formula	space group	functional	volume per atom [Å³/atom]
MgSnO2	Ama2	DFT-PBEsol	16.7